Simulation summary

tetragonal Pt$_{2}$Si (I4/mmm), under [100] uniaxial tensile stress | RPBE | Cauchy stress at 11.2% tensile strain 13.3 GPa